Computed values

* LaMn2 (No. 227): PET-OMat-S (machine-learned potential) (remark: not the ground state) compression modulus 43 GPa
* InB2 (No. 191): DFT-HSE06 compression modulus 137 GPa
* Lu6InPbC2 (P4/mmm), 1 + 1 superlattice: MACE-MPA-0 (machine-learned potential) compression modulus 87 GPa
* LaAlTeSe (No. 6), (3,3) superlattice: DFT-PBEsol compression modulus 58 GPa
* Ni2ZnHgGa2 (No. 47), (1,1) superlattice: PET-OMat-S (machine-learned potential) compression modulus 93 GPa
* Co4Fe2AlGa (No. 123), (1,1) superlattice: DFT-PBEsol compression modulus 213 GPa
* Ga2AlInO4 (No. 166), (1,1) superlattice: SevenNet-l3i5 (machine-learned potential) compression modulus 54 GPa
* MgZrCo2Ni2 (No. 44), (1,1) superlattice: rVV10 compression modulus 152 GPa
* dimagnesium carbide (No. 225): DFT (LDA) compression modulus 103 GPa; vs measured: bulk modulus = 87 GPa (cubic)
* AlAg (No. 187), (1,1) superlattice: DFT-r2SCAN compression modulus 104 GPa
* CsScO2 (No. 166): SevenNet-0 (machine-learned potential) compression modulus 100 GPa
* Fe4Al3Si (No. 123): MACE-MPA-0 (machine-learned potential) compression modulus 173 GPa